Crystal, System, Method, Result
pre-reaction complex of the gas-phase protolysis SiH2FN(CH3)2 + HF → SiHF2N(CH3)2 + H2, singlet, ωB97X-D3(BJ), internuclear distance R(H–H) of the bond created by the reaction 2.97 Å; bond order (Mayer) of the H-H bond created by the reaction 0.00
the transition state of the gas-phase silylation SiH2I2 + SiH2Cl2 → SiHCl2SiHI2 + H2, singlet path, ωB97X-D3(BJ), length of the forming H–H bond 0.99 Å; Mayer bond order (MBO) of the H–H bond being formed 0.37
first-order saddle point on the gas-phase protolysis pathway from SiH2I2 + (CH3)3CNH2 to SiHI2NHC(CH3)3 + H2, singlet path, ωB97X-D3(BJ), length of the forming H–H bond 1.08 Å; Mayer bond order (MBO) of the H–H bond being formed 0.43